Simulation summary

With r2SCAN, we obtain for NiW2S4F2 (space group P-3m1) a formation enthalpy of -1.32 eV/atom.
With r2SCAN, we obtain for ScHf4MoTc2O(111) surface (space group P4/mmm) a surface energy σ of 2.20 J m⁻².
With PBEsol, we obtain for YCu2 (space group Imma) a ρ_ph(300 K) along the most conductive axis of 19.63 μΩ-cm, an electrical resistivity anisotropy ratio (max/min) of 1.71, a ρ_ph(77 K) from Ziman's resistivity formula of 4.88 μΩ-cm, a phonon-limited TCR at room temperature of 0.350 % per K, a Drude relaxation time at room temperature of 10.4 fs and a DFT-PBEsol intraband plasma frequency of 4.26 eV.
With r²SCAN+rVV10, we obtain for GeSi2As3 (space group Cm) a net spin moment of 0.00 μ_B/atom.
Calculations on Hf3TlC2 (space group P63/mmc) with r2SCAN yield a 300 K resistivity of 8-nm-wide square nanowires calculated with the r²SCAN functional of 24.7 μΩ-cm.
Calculations on Co15Al13 (space group R-3) with r2SCAN (remark: the magnetic order is undecided) yield a net spin moment of 0.00 μ_B/atom.
Calculations on Na3BO3 (space group P63/m) with HSE06 yield a calculated direct band gap of 4.45 eV.
Calculations on Be2Al3SiC2N3 (space group R3m) with r²SCAN+rVV10 yield a net spin moment of 0.00 μ_B/atom.
Calculations on Tl2Ba2Pb2Mg3Ge4S16 (space group I-42d) (temperature: 300) with r2SCAN yield a κ_ph ∥ c (300 K, BTE, r2SCAN) of 0.33 W/(m K).
Calculations on Sc4SnSb3 (space group Pm-3m) (spin-orbit: if heavy) with the Boltzmann equation for a metal (on r²SCAN's electron-phonon coupling, with PBEsol's spin-orbit correction) yield an electron-phonon resistivity ρ_e-ph at room temperature of 24.06 μΩ-cm, a phonon-limited resistivity at room temperature along the most conductive direction (r2SCAN, with any spin-orbit correction) of 24.06 μΩ-cm, a ρ_max/ρ_min over directions (r2SCAN, SOC-corrected where applicable) of 1.00, an electron mean free path λ at room temperature (r2SCAN, with any SOC correction) of 13.5 nm, a r2SCAN Drude scattering time τ of electrons at room temperature, including any SOC correction of 20.8 fs and a ρ(300 K) for 8 nm × 8 nm wire (r2SCAN, SOC-corrected where applicable) of 64.8 μΩ-cm.
Experimentally, Si2Te3 (hexagonal, P-31c) has a band gap of 1.89 eV and a density of 4.5 g/cm³. Calculations on Si2Te3 (space group Cm) with HSE06 yield a calculated direct band gap of 2.79 eV, a density of 3.43 g cm⁻³ and a formation energy with respect to competing phases of 12 meV/atom.
With r2SCAN, we obtain for Mg2Mn(CN2)3 (space group C2/m) a bulk modulus of 105 GPa.